DFT results

[DD-r2SCAN] ZnGaInO4 [No. 10], hydrogen interstitial defect adjacent to an oxygen self-interstitial (H_i–O_i), ordered cation sublattice, most stable configuration taken separately for each charge state (remark: not checked against measurements): lowest principal value of the elastic dipole tensor for q = -1, E_F = E_VBM (positive = expansive) = 9.8 eV, intermediate principal component of the defect elastic dipole in charge state -1, Fermi energy at the valence-band maximum, positive for a defect that expands the host = 18.3 eV, maximum principal elastic dipole, charge -1, E_F − E_VBM = 0 (positive for expansion) = 21.0 eV